Simulation summary

With LAK + Boltzmann transport with a constant mean free path, we obtain for Cd₂Cu₉Ca in P4/mbm (r2SCAN lattice parameters and atomic positions) (remark: not checked against measurements) a relative resistivity change in a transverse magnetic field (orbital effect, averaged over three axes, B times mean free path of 100 T nm) of 8.5 %, a relative resistivity change in a transverse magnetic field (orbital effect, averaged over three axes, B times mean free path of 1000 T nm) of 120 %, an orbital LMR at B × MFP = 100 T nm (mean of three axes) of 4.7 % and an orbital LMR at B × MFP = 1000 T nm (mean of three axes) of 45 %.